Formula & Symmetry & Theory & ΔE$_{f}$ [eV atom⁻¹] \\
\hline
LaTiPt$_{2}$Zn & I$\bar{4}$m2 & OFR2 & -0.89 \\